Experimentally, GaN (F-43m) has a band gap of 3.3 eV (cubic).
Q: What does B3LYP give for zinc-blende GaN (F-43m)?
A: The calculated VBM–CBM gap is 2.99 eV.